Calculated properties

single Ta-for-Ir substitution 4.4 Å under the mixed Al–Ir termination of IrAl(110) | RPBE on rescaled rev-vdW-DF2 geometries (remark: the same calculation in rev-vdW-DF2 missed its lab check on pure metals) | substitution energy of Ta for Ir relative to bulk Ta and bulk Ir: 2.82 eV
aqueous reaction HF + [Si(OH)3(OAl(OH)3)]⁻ → Si(OH)4 + [AlF(OH)3]⁻, undissociated molecules at 1 mol/L in pure water, no explicit solvent | r2SCAN-D4/SMD//B3LYP-D4 (remark: checked against only a few measurements; the continuum hydrates HF too weakly; continuum solvation is poor at so high a charge) | Gibbs free energy change for the reaction at 25 °C: -41.3 kJ mol⁻¹
amorphous InGaZnO4 with a low mass density of 4.75 g cm⁻³, O atom (bonded to 2 Ga; to 3 Ga without the defect; 3.15 Å from the defect) at an O vacancy (charge +2; the missing O was bonded to 1 Ga and 2 Zn; nearest metals Ga at 2.5 Å, Zn at 2.8 Å, Zn at 2.9 Å, In at 3.0 Å and Ga at 3.7 Å) | DFT-r2SCAN (remark: such values missed their lab check; a learned potential made the glass) | C_Q(¹⁷O): -6.79 MHz | quadrupolar asymmetry parameter η_Q: 0.29
amorphous HfO2 film surface with an areal OH density of 6.7/nm², MoCl5 adsorbed on a full inhibitor layer of acetic acid (bound by AcOH + OH* → C2H3O2* + H2O; 6.7 per nm²), 1.19 nm² cell | r2SCAN+rVV10 (remark: one patch of a glass that a learned potential made) | shortest distance from the molecule's Mo to an inhibitor's O: 2.09 Å | h(Mo) of the precursor above the uppermost heavy atom of the unperturbed layer: 1.4 Å | net Bader charge of the adsorbed molecule: -0.16 e
gas-phase dissociative ionization e⁻ + Si(iBu)F3 → Si(iBu)F2 + F⁺ + 2 e⁻ | r2SCAN-D4//ωB97X-D3(BJ) (remark: not checked against measurements) | 0 K thermochemical limit for the reaction: 24.41 eV
missing O atom near the interface of Al2O3 with 4H-SiC(0001), 5.3 Å into the amorphous Al2O3 from interface 2, the C face, (000-1), of 4H-SiC against Al2O3, at a site bonded to 3 Al, Fermi level at the VBM of 4H-SiC, against O2 molecules | HISS (remark: one site in one model; a lower structure may be missing; not checked against measurements) | formation energy (q = +2): 1.86 eV
Ir (Fm-3m), I in an interstitial position, most stable site, I next to 6 Ir, I taken from I2 gas | RPBE on rescaled r2SCAN geometries (remark: not checked against measurements; the small cell strains the interstitial, raising its energy) | heat of solution without zero-point correction: 12.20 eV | dissolution energy with r2SCAN zero-point correction: 12.24 eV
a-Al2O3 surface, no adsorbates, reaction Al* + CH3COOH(g) → Al(CH3COO)* + H* (on O) at a top Al atom (originally bonded to 3 O), 1.11 nm² cell | ωB97M-V//r2SCAN+rVV10 (remark: not checked against measurements; one patch of a glass that a learned potential made) | reaction energy for uptake of the ligand: -2.83 eV
gas-phase dissociation AsH2(OEt) → AsH2 + OEt | CCSD(T)//ωB97X-D3(BJ) (remark: not checked against measurements; a structure keeps a stray imaginary mode) | bond cleavage energy at 0 K: 2.88 eV
appearance of I⁺ from gaseous CFI3 under electron impact (co-products: CFI2 + 2 e⁻) | ωB97M-V//ωB97X-D3(BJ) | 0 K thermochemical limit for the reaction: 12.10 eV
W(110)-(2×1)-O (0.5 ML, threefold hollow sites), reaction aniline → C6H6N* + H* (by C-H scission, on the surface's metal atoms), 1.13 nm² cell | r2SCAN+rVV10 (remark: this method missed its lab check on barriers) | activation energy E_a referenced to the adsorbed state: 1.06 eV | TS energy relative to separated reactants: -0.30 eV
Ga1 P1, W on the Ga site, charge -1, no free-carrier scattering, 1e20 defects/cm³, 300 K, relaxation-time approximation | HSE06 (partly with r2SCAN force constants) + T-matrix and Boltzmann transport (remark: the same calculation in r2SCAN missed its lab check on dopants that give free carriers; the defect's scattering is probably a little low; from a small supercell, whose images affect the defect strongly) | cut-off frequency below which phonon modes account for 50% of the lattice heat conduction: 1.6 THz | phonon mean-free-path threshold below which 50% of heat conduction occurs: 410 nm